Simulation summary

compound & space group & functional & average energy of a set of vacancies [eV] \\
\hline
ordered Mn5Ge1.5Si1.5 & P-62m & r²SCAN & 1.34 \\
Ga3Cu2Mg & Immm & r²SCAN & 0.67 \\